Computed values

At the r2SCAN+rVV10 level, Au3Sn (Pm-3m, No. 221) shows a density of 15.77 g/cm³, a crystal binding energy relative to isolated atoms of 3.70 eV atom⁻¹ and a Fermi-level density of states of 0.338 per eV per atom. According to r2SCAN meta-GGA, Y6FeSb2 (P-62m, No. 189) has a density of 5.58 g/cm³, an energy relative to competing phases of 20 meV per atom, a crystal binding energy relative to isolated atoms of 4.47 eV atom⁻¹ and a Fermi-level density of states of 0.63 per eV per atom. According to r2SCAN+rVV10, K2ZnV2O7 (P4_2/mnm, No. 136) has a density of 3.07 g/cm³, an energy relative to competing phases of -12 meV per atom and a crystal binding energy relative to isolated atoms of 5.21 eV atom⁻¹. According to r2SCAN+U, BeFeGeO4 (R3, No. 146) has a density of 4.16 g/cm³ and an energy relative to competing phases of 48 meV per atom. According to r2SCAN+rVV10, Cd6Sn5As12 (I-43m, No. 217) has a density of 5.06 g/cm³, an energy relative to competing phases of 201 meV per atom and a crystal binding energy relative to isolated atoms of 2.67 eV atom⁻¹. At the r2SCAN meta-GGA level, ZnAlON (Pmc2_1, No. 26) shows a density of 4.61 g/cm³, an energy relative to competing phases of -10 meV per atom and a crystal binding energy relative to isolated atoms of 4.87 eV atom⁻¹. At the r2SCAN meta-GGA level, Lu5Co3 (P4/ncc, No. 130) shows a density of 10.64 g/cm³, an energy relative to competing phases of 77 meV per atom, a crystal binding energy relative to isolated atoms of 4.56 eV atom⁻¹ and a Fermi-level density of states of 0.73 per eV per atom. At the r2SCAN meta-GGA level, Sc5As4S (Immm) shows a density of 4.63 g/cm³, an energy relative to competing phases of 3 meV per atom, a crystal binding energy relative to isolated atoms of 5.17 eV atom⁻¹ and a Fermi-level density of states of 0.20 per eV per atom. At the r2SCAN+rVV10 level, Ag3Au2Sb (P4/mmm, No. 123) shows a density of 12.38 g/cm³, a crystal binding energy relative to isolated atoms of 3.27 eV atom⁻¹ and a Fermi-level density of states of 0.273 per eV per atom. At the r2SCAN meta-GGA level, Rb2BiSbF8 (P2_1, No. 4) shows a density of 5.31 g/cm³, an energy relative to competing phases of 27 meV per atom and a crystal binding energy relative to isolated atoms of 3.85 eV atom⁻¹. At the r2SCAN+rVV10 level, TmAsS (Pnma, No. 62) shows a density of 7.77 g/cm³, an energy relative to competing phases of -74 meV per atom and a Fermi-level density of states of 0.01 per eV per atom. At the r2SCAN meta-GGA level, CuBe6 (R-3, No. 148) shows a density of 3.30 g/cm³, an energy relative to competing phases of 67 meV per atom, a crystal binding energy relative to isolated atoms of 3.81 eV atom⁻¹ and a Fermi-level density of states of 0.11 per eV per atom. At the r2SCAN meta-GGA level, B2 PdCu shows a density of 10.67 g/cm³, an energy relative to competing phases of -15 meV per atom, a crystal binding energy relative to isolated atoms of 4.12 eV atom⁻¹ and a Fermi-level density of states of 0.55 per eV per atom. According to r2SCAN+rVV10, BaDyAgTe3 (Cmcm, No. 63) has a density of 6.86 g/cm³ and an energy relative to competing phases of -33 meV per atom. According to r2SCAN+rVV10, NaCuAl2Te4 (I-4, No. 82) has a density of 4.48 g/cm³, an energy relative to competing phases of 61 meV per atom and a crystal binding energy relative to isolated atoms of 3.39 eV atom⁻¹. At the r2SCAN+rVV10 level, Sr2Pr3As4Br (P63/mmc) shows a density of 5.47 g/cm³ and an energy relative to competing phases of 21 meV per atom. According to r2SCAN+rVV10, K2NaSbSeS3 (Pnma, No. 62) has a density of 2.86 g/cm³, an energy relative to competing phases of 42 meV per atom and a crystal binding energy relative to isolated atoms of 3.20 eV atom⁻¹. According to r2SCAN+rVV10, In3Te2Se2 (C2/m, No. 12) has a density of 6.44 g/cm³, an energy relative to competing phases of 35 meV per atom, a crystal binding energy relative to isolated atoms of 3.12 eV atom⁻¹ and a Fermi-level density of states of 0.21 per eV per atom. At the r2SCAN meta-GGA level, La3Au3As4 (I-43d, No. 220) shows a density of 9.13 g/cm³, an energy relative to competing phases of 54 meV per atom and a crystal binding energy relative to isolated atoms of 4.41 eV atom⁻¹. According to r2SCAN meta-GGA, Ga4BiSb3 (P-43m) has a density of 5.98 g/cm³, an energy relative to competing phases of 4 meV per atom, a crystal binding energy relative to isolated atoms of 2.84 eV atom⁻¹ and a Fermi-level density of states of 0.00 per eV per atom. At the r2SCAN meta-GGA level, Ca3YO4 (C2/m) shows a density of 4.13 g/cm³, an energy relative to competing phases of 70 meV per atom, a crystal binding energy relative to isolated atoms of 5.87 eV atom⁻¹ and a Fermi-level density of states of 0.19 per eV per atom. According to r2SCAN+rVV10, KNaAl2Bi2Sb6 (Pmn2_1, No. 31) has a density of 5.44 g/cm³, an energy relative to competing phases of 12 meV per atom and a crystal binding energy relative to isolated atoms of 2.87 eV atom⁻¹. According to r2SCAN+rVV10, Be2Al3SiC2N3 (R3m, No. 160) has a density of 3.07 g/cm³ and a crystal binding energy relative to isolated atoms of 5.87 eV atom⁻¹. At the r2SCAN meta-GGA level, TiTa2O4N2 (P4_2/mnm, No. 136) shows a density of 8.15 g/cm³, an energy relative to competing phases of 101 meV per atom and a crystal binding energy relative to isolated atoms of 7.08 eV atom⁻¹. According to r2SCAN+rVV10, Cs4TeCl2 (Cmmm, No. 65) has a density of 3.56 g/cm³ and a crystal binding energy relative to isolated atoms of 2.90 eV atom⁻¹. At the r2SCAN meta-GGA level, YZrB4 (P6/mmm, No. 191) shows a density of 5.55 g/cm³, an energy relative to competing phases of -5 meV per atom, a crystal binding energy relative to isolated atoms of 6.60 eV atom⁻¹ and a Fermi-level density of states of 0.23 per eV per atom. According to r2SCAN meta-GGA, MgPdO3 (R3c) has a density of 5.75 g/cm³, an energy relative to competing phases of 30 meV per atom and a crystal binding energy relative to isolated atoms of 4.34 eV atom⁻¹. According to r2SCAN meta-GGA, Mg4BeSi10O25 (P2/c, No. 13) has a density of 2.71 g/cm³, an energy relative to competing phases of 55 meV per atom and a crystal binding energy relative to isolated atoms of 6.20 eV atom⁻¹. At the r2SCAN+rVV10 level, Ta3S2 (Aem2, No. 39) shows a density of 11.13 g/cm³, an energy relative to competing phases of -38 meV per atom, a crystal binding energy relative to isolated atoms of 7.13 eV atom⁻¹ and a Fermi-level density of states of 0.07 per eV per atom. According to r2SCAN meta-GGA, GePS (Pnma, No. 62) has a density of 3.22 g/cm³, an energy relative to competing phases of 69 meV per atom and a crystal binding energy relative to isolated atoms of 3.57 eV atom⁻¹. According to r2SCAN meta-GGA, Sc2TiS5 (C2, No. 5) has a density of 2.86 g/cm³. According to r2SCAN meta-GGA, MgCrIrS4 (Imma, No. 74) has a density of 5.04 g/cm³, an energy relative to competing phases of 31 meV per atom and a crystal binding energy relative to isolated atoms of 4.46 eV atom⁻¹.